DFT results

dissociative attachment process e + GeClBr2 → Cl + GeBr2⁻ in the gas phase / B2GP-PLYP-D3(BJ)//ωB97X-D3(BJ) (remark: not checked against measurements) / thermochemical threshold at 0 K: 0.41 eV
gas-phase dissociative electron attachment e⁻ + HfCl2(NMe2)2 → HfCl2(NMe2) + NMe2⁻ / ωB97M-V//ωB97X-D3(BJ) (remark: not checked against measurements) / thermochemical threshold at 0 K: 3.69 eV
gas-phase ion-pair formation e⁻ + GeH2(SMe2) → GeH2⁻ + Me2S⁺ + e⁻ / CCSD(T)//ωB97X-D3(BJ) (remark: not checked against measurements) / thermochemical threshold at 0 K: 8.53 eV
neutral loss of CH2F on electron ionization of gaseous CH2FCF3 (products: CF3⁺ + CH2F + 2 e⁻), parent molecule: 1,1,1,2-tetrafluoroethane / B2GP-PLYP-D3(BJ)//ωB97X-D3(BJ) (remark: this method's mean absolute error is over its lab check's limit) / thermochemical threshold at 0 K: 13.10 eV
gas-phase EI fragmentation ZrCl2(OH)2 + e⁻ → [ZrCl(OH)2]⁺ + Cl + 2e⁻ / PBE0-D3(BJ)//ωB97X-D3(BJ) (remark: not checked against measurements) / thermochemical threshold at 0 K: 11.86 eV
gas-phase dissociative ionization e⁻ + AlMeBr2 → AlBr2 + CH3⁺ + 2 e⁻ / PBE0-D3(BJ)//ωB97X-D3(BJ) (remark: not checked against measurements) / thermochemical threshold at 0 K: 13.35 eV
dissociative electron ionisation of an isolated NbO(OH)2 molecule giving neutral Nb(OH)2, O⁺ and 2 outgoing electrons / B2GP-PLYP-D3(BJ)//ωB97X-D3(BJ) (remark: not checked against measurements) / thermochemical threshold at 0 K: 21.06 eV
reaction VCl3(SH)(g) + e⁻ → VCl2(SH)(g) + Cl⁻(g) / B2GP-PLYP-D3(BJ)//ωB97X-D3(BJ) (remark: not checked against measurements) / thermochemical threshold at 0 K: 0.03 eV
dissociative attachment process e + TaCl3 → Cl + TaCl2⁻ in the gas phase / CCSD(T)//ωB97X-D3(BJ) (remark: not checked against measurements; a ground state's spin is unsure) / thermochemical threshold at 0 K: 3.17 eV
gas-phase dissociative ionization e⁻ + Se(SiMe3) → Se + SiMe3⁺ + 2 e⁻ / r²SCAN-D4//ωB97X-D3(BJ) (remark: not checked against measurements) / thermochemical threshold at 0 K: 9.73 eV
gas-phase ion-pair formation e⁻ + CuMe → Cu⁺ + CH3⁻ + e⁻ / B2GP-PLYP-D3(BJ)//ωB97X-D3(BJ) (remark: not checked against measurements) / thermochemical threshold at 0 K: 10.26 eV
gas-phase dissociative electron attachment e⁻ + ZnMe(SH) → ZnMe⁻ + SH / B2GP-PLYP-D3(BJ)//ωB97X-D3(BJ) (remark: not checked against measurements) / thermochemical threshold at 0 K: 2.88 eV